Q: What does r2SCAN+rVV10 give for a short-circuited TiN(001)/KNbO3(001)/TiN(001) heterostructure with KNbO3 in the tetragonal P4mm phase (16 cation planes thick, ending in NbO2 below and KO above, rock-salt TiN strained to fit the film, started as one domain, polarized away from the top interface) (remark: not checked against measurements)?
A: The mean out-of-plane polar cation-anion offset in the bulk is 0.14 Å.